r2SCAN+rVV10 run on a free-standing (110) film of 8 cation layers cut from monoclinic (P21/c) HfO2, bare (remark: not checked against measurements) finished: mean cation–O bond length for 2-coordinate O at the surface = 1.98 Å, mean Bader charge of 2-coordinate oxygen at the surface = -1.25 e, mean cation–O bond length for 3-coordinate O at the surface = 2.10 Å, mean Bader charge of 3-coordinate oxygen at the surface = -1.31 e